Computed values

model SiOCH: methylated a-SiO₂, 2.8 Si-CH₃ nm⁻², 1.4 OH nm⁻², inhibitor layer of methanesulfonic acid (bound by MeSO3H + OH* → CH3SO3* + H2O), surface cell area 1.45 nm² by optB88-vdW//r2SCAN+rVV10 (remark: r2SCAN+rVV10 missed its lab check on layers' densities and losses; another form might fill its gaps; one patch of a glass that a learned potential made; the slab may have a lower form) -> reaction energy per molecule for raising the grafting density from 0 to 0.7 nm⁻² -0.32 eV, reaction energy per molecule for raising the grafting density from 0.7 to 1.4 nm⁻² 0.80 eV
pristine W(110), inhibitor layer of aniline (bound by aniline → C6H6N* + ½ H2), surface cell area 1.48 nm² by optB88-vdW//r2SCAN+rVV10 (remark: r2SCAN+rVV10 missed its lab check on layers' densities and losses; the full layer's count is a toss-up) -> reaction energy per molecule for raising the grafting density from 1.3 to 2 nm⁻² -2.03 eV, reaction energy per molecule for raising the grafting density from 2 to 2.7 nm⁻² -1.05 eV
bare (101)-oriented anatase TiO₂ substrate, ordered monolayer of the thiol C6H6S (R-SH → RS* + H*, R = phenyl, H* on a surface anion) by BEEF-vdW on rev-vdW-DF2 geometries (remark: not checked against measurements; a small difference, which magnifies errors) -> energy change per molecule added on taking the packing density from 3.45 to 5.17 per nm² (negative if energy is released) 0.8 eV
model native oxide of Cu: Cu₂O(100), bridging OH coverage 5.6 per nm², inhibitor layer of ethanol (bound by EtOH + OH* → C2H5O* + H2O), surface cell area 1.43 nm² by r2SCAN+rVV10 (remark: this method missed its lab check on layers' densities and losses) -> reaction energy per molecule for raising the grafting density from 0 to 0.7 nm⁻² -0.18 eV, reaction energy per molecule for raising the grafting density from 0.7 to 1.4 nm⁻² -0.21 eV, reaction energy per molecule for raising the grafting density from 1.4 to 2.1 nm⁻² -0.21 eV, reaction energy per molecule for raising the grafting density from 2.1 to 2.8 nm⁻² -0.24 eV, reaction energy per molecule for raising the grafting density from 2.8 to 3.5 nm⁻² -0.17 eV, reaction energy per molecule for raising the grafting density from 3.5 to 4.2 nm⁻² -0.20 eV
amorphous WO₃ with an OH density of 4.1 nm⁻², as a model of native W oxide, inhibitor layer of bis(dimethylamino)dimethylsilane (bound by SiMe2(NMe2)2 + 2 H* → SiC4H13N* + C2H7N), surface cell area 1.46 nm² by r2SCAN+rVV10 (remark: this method missed its lab check on layers' densities and losses; one patch of a glass that a learned potential made; the first product reacted further) -> reaction energy per molecule for raising the grafting density from 0 to 0.7 nm⁻² -1.74 eV, reaction energy per molecule for raising the grafting density from 0.7 to 1.4 nm⁻² -1.50 eV, reaction energy per molecule for raising the grafting density from 1.4 to 2 nm⁻² -0.78 eV
pristine Mo(110), inhibitor layer of CF3COOH (bound by CF3COOH → C2OF3* + O* + ½ H2), surface cell area 1.54 nm² by RPBE//r2SCAN+rVV10 (remark: r2SCAN+rVV10 missed its lab check on layers' densities and losses; the first product reacted further) -> reaction energy per molecule for raising the grafting density from 0 to 0.7 nm⁻² -2.74 eV, reaction energy per molecule for raising the grafting density from 0.7 to 1.3 nm⁻² -2.75 eV, reaction energy per molecule for raising the grafting density from 1.3 to 2 nm⁻² -2.37 eV, reaction energy per molecule for raising the grafting density from 2 to 2.6 nm⁻² -1.75 eV, reaction energy per molecule for raising the grafting density from 2.6 to 3.3 nm⁻² -1.75 eV, reaction energy per molecule for raising the grafting density from 3.3 to 3.9 nm⁻² -0.66 eV
(0001) surface of β-Si₃N₄ with OH and NH coverages of 6.0 and 6.0 nm⁻², ordered monolayer of the silanetriol C11H26O3Si (O-H* + R-Si(OH)3 → O-Si(OH)2R* + H2O, R = undecyl) by r2SCAN+rVV10 on rev-vdW-DF2 geometries (remark: not checked against measurements; the silanes aren't cross-linked; a small difference, which magnifies errors) -> energy change per molecule added on taking the packing density from 2.00 to 4.00 per nm² (negative if energy is released) -0.9 eV
bare Co(0001), ordered monolayer of the amine C18H39N (R-NH2 → RNH2*, R = octadecyl) by r2SCAN+rVV10 on rev-vdW-DF2 geometries (remark: not checked against measurements; a small difference, which magnifies errors) -> energy change per molecule added on taking the packing density from 3.81 to 4.76 per nm² (negative if energy is released) -1.8 eV, energy change per molecule added on taking the packing density from 4.76 to 5.44 per nm² (negative if energy is released) -1.9 eV
pristine Ru(0001), inhibitor layer of (3-aminopropyl)triethoxysilane (bound by APTES → SiC9H22NO3* + ½ H2), surface cell area 1.57 nm² by r2SCAN+rVV10 (remark: this method missed its lab check on layers' densities and losses) -> reaction energy per molecule for raising the grafting density from 0 to 0.6 nm⁻² -2.96 eV, reaction energy per molecule for raising the grafting density from 0.6 to 1.3 nm⁻² -2.25 eV, reaction energy per molecule for raising the grafting density from 1.3 to 1.9 nm⁻² 0.29 eV
clean copper (111) surface, ordered monolayer of the phosphonic acid C6H7O3P (R-PO(OH)2 → RPO3* + H2, R = phenyl) by rev-vdW-DF2 (remark: not checked against measurements; a small difference, which magnifies errors) -> energy change per molecule added on taking the packing density from 3.64 to 4.55 per nm² (negative if energy is released) -3.1 eV
bare (001) face of TiSi₂ in the C54 structure (Strukturbericht notation), inhibitor layer of butanal (bound by butanal → C4H7O* + H*), surface cell area 1.57 nm² by RPBE//r2SCAN+rVV10 (remark: r2SCAN+rVV10 missed its lab check on layers' densities and losses; its electronic state is in doubt; the slab has a lower form) -> reaction energy per molecule for raising the grafting density from 0 to 0.6 nm⁻² -0.49 eV, reaction energy per molecule for raising the grafting density from 0.6 to 1.3 nm⁻² -0.70 eV
amorphous HfO₂ surface with an OH density of 6.7 nm⁻², inhibitor layer of isopropanol (bound by iPrOH + OH* → C3H7O* + H2O), surface cell area 1.19 nm² by optB88-vdW//r2SCAN+rVV10 (remark: r2SCAN+rVV10 missed its lab check on layers' densities and losses; one patch of a glass that a learned potential made; the full layer is unfavourable at 200 °C and 100 Pa) -> reaction energy per molecule for raising the grafting density from 4.2 to 5 nm⁻² 0.34 eV, reaction energy per molecule for raising the grafting density from 5 to 5.9 nm⁻² 1.31 eV
bare α-Al2O3(0001), ordered monolayer of the thiol C10H5F17S (R-SH → RS* + H*, R = 1H,1H,2H,2H-perfluorodecyl, H* on a surface anion) by rev-vdW-DF2 (remark: not checked against measurements; a small difference, which magnifies errors; at one density or more, a surface atom has sunk, which raises the work function, and another form may be as low) -> energy change per molecule added on taking the packing density from 2.04 to 2.56 per nm² (negative if energy is released) -1.4 eV
wurtzite-structure (B4) CoO(0001) with 5.7 bridging OH per nm², standing in for the native oxide of cobalt, inhibitor layer of butanethiol (bound by BuSH + OH* → C4H9S* + H2O), surface cell area 1.40 nm² by optB88-vdW//r2SCAN+rVV10 (remark: r2SCAN+rVV10 missed its lab check on layers' densities and losses; this method nearly closes the oxide's gap) -> reaction energy per molecule for raising the grafting density from 4.3 to 5 nm⁻² -1.74 eV, reaction energy per molecule for raising the grafting density from 5 to 5.7 nm⁻² -1.21 eV
Si(100)-(2×1), with one H on each dimer atom, ordered monolayer of the alkene C12H7F17 (Si-H* + R-CH=CH2 → Si-CH2CH2R*, R = 1H,1H,2H,2H-perfluorodecyl) by rev-vdW-DF2 (remark: not checked against measurements; a small difference, which magnifies errors) -> energy change per molecule added on taking the packing density from 2.26 to 3.38 per nm² (negative if energy is released) -2.2 eV
bare TiN(100), inhibitor layer of hexafluoroacetylacetone (enol) (bound by Hhfac → C5HO2F6* + ½ H2), 1.78 nm² cell by optB88-vdW//r2SCAN+rVV10 (remark: r2SCAN+rVV10 missed its lab check on layers' densities and losses; its electronic state is in doubt) -> reaction energy per molecule for raising the grafting density from 0 to 0.6 nm⁻² -3.01 eV, reaction energy per molecule for raising the grafting density from 0.6 to 1.1 nm⁻² -2.97 eV, reaction energy per molecule for raising the grafting density from 1.1 to 1.7 nm⁻² -2.96 eV, reaction energy per molecule for raising the grafting density from 1.7 to 2.2 nm⁻² -2.73 eV
hydroxylated monoclinic ZrO2(-111), with 4.5 bridging OH per nm², inhibitor layer of acetylacetone (enol) (bound by Hacac + OH* → C5H7O2* + H2O), 1.33 nm² cell by ωB97M-V//r2SCAN+rVV10 (remark: r2SCAN+rVV10 missed its lab check on layers' densities and losses) -> reaction energy per molecule for raising the grafting density from 0 to 0.8 nm⁻² -1.12 eV, reaction energy per molecule for raising the grafting density from 0.8 to 1.5 nm⁻² -1.16 eV, reaction energy per molecule for raising the grafting density from 1.5 to 2.3 nm⁻² -1.21 eV, reaction energy per molecule for raising the grafting density from 2.3 to 3 nm⁻² -0.58 eV, reaction energy per molecule for raising the grafting density from 3 to 3.8 nm⁻² 0.14 eV
amorphous MoO₃ with an OH density of 4.1 nm⁻², as a model of native Mo oxide, inhibitor layer of pyridine (bound by pyridine → C5H4N* + H*), surface cell area 1.46 nm² by HSE06-D3(BJ)//r2SCAN+rVV10 (remark: r2SCAN+rVV10 missed its lab check on layers' densities and losses; its electronic state is in doubt; not fully relaxed; one more molecule would fit; one patch of a glass that a learned potential made; sensitive to the site; some protons have moved; this layer may not form) -> reaction energy per molecule for raising the grafting density from 1.4 to 2 nm⁻² -1.45 eV, reaction energy per molecule for raising the grafting density from 2 to 2.7 nm⁻² -0.45 eV